Calculated properties

trigonal Na3H2F (P-3m1) | PET-MAD-S 1.6 (machine-learned potential) | lowest ω_opt(Γ) (< 0 if imaginary) 109.8 1/cm
hexagonal Sb2Te (P-3m1) | r2SCAN+D3(BJ) | lowest ω_opt(Γ) (< 0 if imaginary) 24.22 1/cm
KNaSn2Bi2 (P4mm) | HSE06 hybrid DFT | lowest ω_opt(Γ) (< 0 if imaginary) 37.36 1/cm
tetragonal Rh2NiCu4 (I4/mmm) | SevenNet-0 (machine-learned potential) (remark: doubtful: it relaxed to a cell whose proportions differ from the given one's by over 8%) | lowest ω_opt(Γ) (< 0 if imaginary) -57.98 1/cm
Sr2LaSbO6 (C2/m) | GGA-PBEsol | lowest ω_opt(Γ) (< 0 if imaginary) 69.20 1/cm | relative permittivity εr (electronic contribution, averaged over directions) 4.097 | polarization-averaged long-wavelength refractive index 2.024
Ag2HgGeSSe3 (Cm) | PET-OMAD-S (machine-learned potential) | lowest ω_opt(Γ) (< 0 if imaginary) 21.94 1/cm
orthorhombic BaAg2SnO4 (I222) | HISS | lowest ω_opt(Γ) (< 0 if imaginary) 44.95 1/cm
tetragonal ScPd2Sb (I4/mmm) | PET-MAD-S 1.6 (machine-learned potential) | lowest ω_opt(Γ) (< 0 if imaginary) 101.5 1/cm